DFT results

Task: estimate the HSE06 result for the neutral gold vacancy in AuSc$_4$Se$_3$ in P2/c, No. 13 (32-atom supercell).
Answer: density of states N(E) averaged over approximately E$_F$ ± 0.4 eV 0.426 states/eV per atom

Task: estimate the rVV10 result for a tungsten dopant on a niobium site (site 3 of 3) in 4H-niobium diselenide in P$\bar{6}$m2, No. 187 (site fraction 1/12).
Answer: density of states N(E) averaged over approximately E$_F$ ± 0.4 eV 0.734 states/eV per atom

Task: estimate the HSE06 result for Cd substituting for Zn in ZnAl in P4/mmm (1 in 16).
Answer: density of states N(E) averaged over approximately E$_F$ ± 0.4 eV 0.298 states/eV per atom

Task: estimate the r²SCAN+SOC result for Ir2Co2PtAl5 in C2/m.
Answer: density of states N(E) averaged over approximately E$_F$ ± 0.4 eV 0.348 states/eV per atom

Q: What does AM05 give for a sulfur dopant on a carbon site in Sc$_3$C$_2$ in P$\bar{3}$m1, No. 164 (site fraction 1/14)?
A: The density of states N(E) averaged over approximately E$_F$ ± 0.4 eV is 0.487 states/eV per atom.

Q: What does PBEsol give for Hf substituting for Zr (13-fold site) in Zr3Ni2Si4 in C2/m (1 in 9)?
A: The density of states N(E) averaged over approximately E$_F$ ± 0.4 eV is 0.396 states/eV per atom.

Task: estimate the PBEsol result for the neutral yttrium vacancy in Ga$_2$Zn$_6$Y in P4/mmm, No. 123 (36-atom supercell) (remark: doubtful).
Answer: density of states N(E) averaged over approximately E$_F$ ± 0.4 eV 0.271 states/eV per atom

Task: estimate the r2SCAN result for a nitrogen dopant on an oxygen site in Al$_2$Sc$_6$O in Fm$\bar{3}$m, No. 225 (site fraction 1/4).
Answer: density of states N(E) averaged over approximately E$_F$ ± 0.4 eV 0.927 states/eV per atom

Task: estimate the BEEF-vdW result for a molybdenum dopant on an aluminum site in A15 AlV$_3$ (site fraction 1/8).
Answer: density of states N(E) averaged over approximately E$_F$ ± 0.4 eV 1.369 states/eV per atom, total spin moment m$_s$ of the cell 0.007 μB and largest single-site spin moment (m$_{max}$) 0.000 μB

Task: estimate the PBEsol result for the neutral titanium vacancy (site 3 of 5) in Ti$_5$WC$_4$Si$_2$ in P3m1, No. 156 (48-atom supercell).
Answer: density of states N(E) averaged over approximately E$_F$ ± 0.4 eV 0.304 states/eV per atom

Q: What does r²SCAN+D3(BJ)-ATM give for a sheet of ZrReSe4?
A: The density of states N(E) averaged over approximately E$_F$ ± 0.4 eV is 0.467 states/eV per atom.

Task: estimate the r²SCAN+D3(BJ) result for Nb$_3$Te$_2$ in Fmmm, No. 69.
Answer: density of states N(E) averaged over approximately E$_F$ ± 0.4 eV 0.519 states/eV per atom

Q: What does HSEsol give for a neutral titanium-on-aluminum antisite in Al$_2$AgTi in P4/mmm, No. 123 (32-atom supercell)?
A: The density of states N(E) averaged over approximately E$_F$ ± 0.4 eV is 0.385 states/eV per atom.

Q: What does PBEsol give for Sc$_4$Si$_2$N in I4/mmm, No. 139?
A: The density of states N(E) averaged over approximately E$_F$ ± 0.4 eV is 0.645 states/eV per atom.

Task: estimate the r2SCAN result for Ta4Mo3 in I4/mmm.
Answer: density of states N(E) averaged over approximately E$_F$ ± 0.4 eV 0.866 states/eV per atom

Task: estimate the r2SCAN result for a ruthenium dopant on an iridium site (site 1 of 2) in Al$_2$NiCoIr$_2$Hf$_2$ in P$\bar{4}$m2, No. 115 (site fraction 1/8) (remark: doubtful).
Answer: density of states N(E) averaged over approximately E$_F$ ± 0.4 eV 0.373 states/eV per atom, spin polarization near E$_F$ 32.51 %, total spin moment m$_s$ of the cell 4.048 μB and largest single-site spin moment (m$_{max}$) 1.348 μB